DFT results

| Crystal | Space group | System | Functional | Remark | Result | experiment |
|---|---|---|---|---|---|---|
| NbGa₃ | I4/mmm | - | WC | - | density of states within about 0.2 eV of the Fermi energy 0.165 states/eV per atom | - |
| Ba2AlTaO6 | Fm-3m | - | MACE-MPA-0 (machine-learned potential) | - | mean atomic volume 13.0 Å³/atom | - |
| PtCdSb₃ | I4mm | nanosheet, layer count 3 | LDA (VWN) | - | calculated band gap 0.00 eV | - |
| Cu3Al | Pmmn | - | DFT (PBE) | - | a 4.237 Å; b-axis lattice constant 5.208 Å; cell parameter along the c axis 4.522 Å; density 7.242 g/cm^3; ⟨dNN⟩ 2.596 Å; minimum nearest-neighbour distance 2.594 Å | - |
| Zr₂SiGe (010) surface | P2₁/m | thickness t = 7.7 Å | DFT (PBE) | - | ⟨dNN⟩ 2.604 Å; separation of the film's two opposite outermost atomic planes 6.095 Å; minimum nearest-neighbour distance 2.423 Å | - |
| Pb₃CdSSe₃ | R3m | - | r2SCAN meta-GGA | - | calculated max. energy gap near EF 0.827 eV; calculated gap between the highest occupied and lowest unoccupied levels 0.827 eV | - |
| Nb₂Se₃ (010) surface | P2₁/m | thickness t = 6.9 Å | DFT (PBEsol) | - | density of states within about 0.2 eV of the Fermi energy 0.456 states/eV per atom | - |
| Ti2NbAl5 | Pmm2 | neutral Nb-on-Al antisite (site 2 of 5), under -3% of biaxial strain in the (100) plane ({100} on the underlying tetragonal axes), 32-atom cell, from the pure elements | DFT (PBE) | - | E_form 0.89 eV | - |
| Sn₃GeO₈ | C2/m | - | HSE06 hybrid DFT | - | calculated max. energy gap near EF 2.872 eV; calculated gap between the highest occupied and lowest unoccupied levels 2.872 eV | - |
| wurtzite ZnSe (101̄0) surface | P6₃mc | thickness t = 3.5 Å | DFT (PBE) | - | ionization energy 5.76 eV | ZnSe (phase not stated): ionisation energy = 6.82 eV (photothreshold) |
| Ce2YO3 | P-3m1 | - | r2SCAN meta-GGA | doubtful | density of states within about 0.4 eV of the Fermi energy 1.116 states/eV per atom | - |
| SnC (112̄0) surface | P3m1 | thickness t = 5.3 Å | DFT (PBEsol) | - | ⟨dNN⟩ 1.882 Å; separation of the film's two opposite outermost atomic planes 4.098 Å; minimum nearest-neighbour distance 1.308 Å | - |